When orthorhombic Hf4CN3 [Pmmm] is calculated with WC, the calculated band gap is 0.00 eV.

We ran r²SCAN+D3(BJ) on tetragonal Rb2VF4 [I4/mmm] ((001) plane strained biaxially by +0.5%) and found that its calculated band gap is 1.91 eV.

When orthorhombic lithium tetraselenophosphate [Pmn21] (at 6 GPa) is calculated with HSE, the calculated band gap is 2.96 eV.

We ran HSE on tetragonal CaGaAlTe4 [P4/nbm] and found that its calculated band gap is 1.48 eV.

We ran HSE on tetragonal Sc3Ni2Zn [P4/mmm] ((100) plane strained biaxially by -1.2%) and found that its calculated band gap is 0.00 eV.

When trigonal Zr2WS2Se4 [P3m1] is calculated with rVV10, the calculated band gap is 0.00 eV.

We ran r²SCAN on monoclinic SrTa2S5O [Cm] and found that its calculated band gap is 1.58 eV.

We ran HSE on LiCuSi4P6 [Cm] and found that its calculated band gap is 0.53 eV.

We ran AM05 on orthorhombic Ge2N2O [Cmc21] and found that its calculated band gap is 2.97 eV.

We ran AM05+SOC on monoclinic Sr2ThLi2Te5 [C2/m] and found that its calculated band gap is 0.70 eV.

We ran GGA-PBEsol on tetragonal TaVMn4Ga2 [I4/mmm] (remark: doubtful) and found that its calculated band gap is 0.00 eV.

We ran DFT-LDA on SrSbNO2 [Ima2] and found that its calculated band gap is 0.38 eV.

When hexagonal TiPdSi [P63mc] is calculated with HSEsol, the calculated band gap is 0.00 eV.

We ran HSE on Cu2In2STeSe2 [C2] and found that its calculated band gap is 0.88 eV.

When trigonal LiYTe2 [P3m1] is calculated with MS2, the calculated band gap is 1.56 eV.

We ran r²SCAN on AgTlI2 [I4/mcm] (at 4 GPa) and found that its calculated band gap is 1.52 eV.

We ran revM11 on monoclinic In3GaN2As2 [Cm] ((010) plane strained biaxially by +0.5%) and found that its calculated band gap is 4.13 eV.

We ran DD-r²SCANH on orthorhombic lead titanium oxide [Imma] and found that its calculated band gap is 3.25 eV.

We ran TM on hexagonal MnPd5 [P-62m] (remark: not the ground state) and found that its calculated band gap is 0.00 eV.

When rhombohedral MgCdZn2S4 [R3m] is calculated with HSE, the calculated band gap is 2.80 eV.

When orthorhombic VW2MoSi8 [Cmmm] is calculated with optB86b-vdW, the calculated band gap is 0.00 eV.

When tetragonal PbGaAlS4 [P4/nbm] is calculated with HSE, the calculated band gap is 2.54 eV.

We ran r²SCAN+rVV10 on orthorhombic Ru3Zn2Si [Cmmm] and found that its calculated band gap is 0.00 eV.

When hexagonal Ti3SnN2 [P63/mmc] is calculated with r²SCAN, the calculated band gap is 0.00 eV.